First-principles data

PBEsol ΔSCF on HSE06 geometries gives an Al atom (bonded to 5 O at 1.85 to 1.91 Å; 2.4 Å from the defect's centre; 0.7 Å into the amorphous Al2O3 from the interface) at an O vacancy (charge +2; 0.4 Å into the amorphous Al2O3 from the interface) in a stack of amorphous Al2O3 on amorphous In3GaZn2O8 (remark: atoms' shifts narrowly missed their lab check; one small model of the interface; includes a wider rearrangement of the stack; the frozen core made Al's shifts 12% off in test molecules) an Al 2p core-level shift with respect to the mean binding energy in the interior of a-Al2O3 without the defect of 0.82 eV, an aluminum 2p chemical shift excluding final-state screening, referred to the average photoemission line inside the amorphous Al2O3 film without the defect of 1.05 eV and a final-state contribution to the Al 2p core-level shift relative to the mean line inside defect-free amorphous Al2O3 of -0.23 eV. PBEsol ΔSCF on HSE06 geometries gives an Al atom (bonded to 1 H at 1.76 Å and 4 O at 1.78 to 1.96 Å; bonded to the added H; 1.6 Å into the amorphous Al2O3 from the interface at the Si face (0001) of 4H-SiC) at interstitial H (charge -1; 2.8 Å into the amorphous Al2O3 from the interface at the Si face (0001) of 4H-SiC) in a stack of Al2O3 on a 4H-SiC(0001) substrate (remark: atoms' shifts narrowly missed their lab check; one small model of the interface; includes a wider rearrangement of the stack; atoms move off their sites; the frozen core made Al's shifts 12% off in test molecules) a ΔBE (Al 2p, same atom, with defect minus without) of -1.04 eV, an Al 2p core-level shift in the initial-state approximation, with respect to the same atom in the absence of the defect of -0.95 eV and an Al 2p ΔBE, final-state part (with defect minus without, same atom) of -0.09 eV. r²SCAN ΔSCF predicts that Al on Ga's site next to In on Ga's site in wurtzite GaN (space group P63mc) (charge 0, atom: Al with 4 N at 1.87 to 1.90 Å, part of the defect) (remark: such values missed their lab check, which had only other elements) has an Al 2p core-level shift with respect to Al_Ga in the 0 charge state of -0.07 eV, an initial-state Al 2p binding-energy shift with respect to the Al_Ga defect with charge 0 of -0.06 eV and a final-state contribution to the Al 2p core-level shift relative to Al on the Ga site in charge state 0 of -0.01 eV. r²SCAN ΔSCF on HSE06 geometries gives an Al atom (bonded to 5 O at 1.76 to 2.22 Å; 2.4 Å from the defect's centre; 4.2 Å into the amorphous Al2O3 from the interface) at an O vacancy (charge +2; 3.0 Å into the amorphous Al2O3 from the interface) in a stack of amorphous ZrO2 on amorphous Al2O3 (remark: atoms' shifts narrowly missed their lab check; one small model of the interface; includes a wider rearrangement of the stack; the frozen core made Al's shifts 12% off in test molecules) an Al 2p core-level shift with respect to the mean binding energy in the interior of a-Al2O3 without the defect of 0.61 eV. r²SCAN ΔSCF on HSE06 geometries gives an Al atom (bonded to 4 O at 1.75 to 1.83 Å; 2.4 Å from the defect's centre; 2.3 Å into the amorphous Al2O3 from the interface) at an O vacancy with added 2 H (charge +2; 0.6 Å into the amorphous Al2O3 from the interface) in a stack of amorphous Al2O3 on β-Ga2O3(-201) (remark: atoms' shifts narrowly missed their lab check; one small model of the interface; the glass has partly ordered; atoms move off their sites; the frozen core made Al's shifts 12% off in test molecules) a ΔBE (Al 2p, same atom, with defect minus without) of 1.32 eV. LAK ΔSCF on r²SCAN geometries gives an Al atom (bonded to 11 Ti at 2.81 to 2.97 Å; 3.1 Å from the defect's centre; 4.1 Å into the electrode from the electrode's other outer plane) at a Ti vacancy (4.1 Å into the electrode from the electrode's outer plane) in a stack of monoclinic HfO2(001) sandwiched between Ti3AlC(001) electrodes (remark: atoms' shifts narrowly missed their lab check; one small model of the interface; the stack's own moments are left out; the frozen core made Al's shifts 12% off in test molecules) an Al 2p BE shift vs. the mean BE inside the defect-free electrode of -0.18 eV. HSE06 ΔSCF predicts that an Al atom (bonded to 1 O at 1.81 Å and 3 N at 1.90 to 1.93 Å; bonded to the added O; 1.3 Å into the Al0.25Ga0.75N from the interface at the N face (000-1) of Al0.25Ga0.75N) at an N dangling bond (backed by two Al and one Ga) with O in place of the N (charge 0; 1.0 Å into the Al0.25Ga0.75N from the interface at the N face (000-1) of Al0.25Ga0.75N) in a stack of SiO2 on the polar faces of Al0.25Ga0.75N (remark: atoms' shifts narrowly missed their lab check; one small model of the interface; the frozen core made Al's shifts 12% off in test molecules) has an E_B(Al 2p) − ⟨E_B⟩(Al 2p inside defect-free Al0.25Ga0.75N) of 0.78 eV.